First-principles data

Crystal	System	Method	Remark	Result
amorphous form of In2O3	O atom (bonded to 4 In; 3.35 Å from the defect) at interstitial H (charge -1; as a hydroxyl; nearest metals In at 2.9 Å, In at 2.9 Å, In at 2.9 Å, In at 3.0 Å and In at 3.0 Å)	HSE06 on r2SCAN geometries	such values missed their lab check; a learned potential made the glass; it may ionize in a larger cell; metals trap two of the electrons, and in HSE06 such forms are almost never as stable as charge +1; includes a lasting rearrangement of the glass; the sign means little, as η is near 1	nuclear quadrupole coupling constant C_Q of ¹⁷O -2.59 MHz
reduced-density amorphous InGaZnO4 (ρ = 5.24 g cm⁻³)	O atom (bonded to 1 In, 1 Ga and 2 Zn; 3.01 Å from the defect) at interstitial H (charge -1; as H on metal; nearest metals In at 1.9 Å, In at 2.1 Å, Ga at 3.1 Å, Ga at 3.1 Å and Zn at 3.4 Å)	HSE06 on r2SCAN geometries	such values missed their lab check; a learned potential made the glass; usually not the lowest form at this charge	nuclear quadrupole coupling constant C_Q of ¹⁷O 2.15 MHz
amorphous oxide with a metal composition of In:Ga:Zn = 1:1:2	O atom (bonded to 2 Ga and 1 Zn; 2.93 Å from the defect) at an O vacancy (charge 0; the missing O was bonded to 2 Ga and 1 Zn; nearest metals Ga at 1.6 Å, Ga at 1.6 Å, Zn at 2.4 Å, Zn at 3.2 Å and Zn at 3.6 Å)	r²SCAN	such values missed their lab check; a learned potential made the glass	nuclear quadrupole coupling constant C_Q of ¹⁷O 4.58 MHz; quadrupolar asymmetry parameter η_Q 0.64
amorphous In-Zn-O with In:Zn = 1:3	O atom (bonded to 1 In and 3 Zn; 3.78 Å from the defect) at interstitial H (charge +1; as a hydroxyl; nearest metals Zn at 2.5 Å, Zn at 2.5 Å, Zn at 2.6 Å, Zn at 2.6 Å and Zn at 2.6 Å)	LAK on r2SCAN geometries	such values missed their lab check; a learned potential made the glass; includes a lasting rearrangement of the glass	nuclear quadrupole coupling constant C_Q of ¹⁷O -2.30 MHz
amorphous In-Ga-Zn oxide (In:Ga:Zn = 4:2:3)	O atom (bonded to 1 In, 1 Ga and 1 Zn; to 3 In and 1 Zn without the defect; 2.40 Å from the defect) at interstitial H (charge -1; as a hydroxyl; nearest metals In at 2.4 Å, In at 2.5 Å, Ga at 2.9 Å, Ga at 2.9 Å and In at 3.1 Å)	LAK on r2SCAN geometries	such values missed their lab check; a learned potential made the glass; it may ionize in a larger cell; metals trap two of the electrons, and in HSE06 such forms are almost never as stable as charge +1; includes a lasting rearrangement of the glass	nuclear quadrupole coupling constant C_Q of ¹⁷O 5.77 MHz
amorphous oxide with a metal composition of In:Ga:Zn = 2:1:2	O atom (bonded to 2 In, 1 Ga and 1 Zn; 2.68 Å from the defect) at an O vacancy holding one H (charge -1; as H on metal; the missing O was bonded to 2 In and 2 Zn; nearest metals Zn at 2.0 Å, In at 2.1 Å, In at 2.3 Å, Zn at 2.4 Å and Ga at 2.7 Å)	HSE06 on r2SCAN geometries	such values missed their lab check; a learned potential made the glass; it may ionize in a larger cell; metals trap two of the electrons, and in HSE06 such forms are almost never as stable as charge +1	nuclear quadrupole coupling constant C_Q of ¹⁷O 3.51 MHz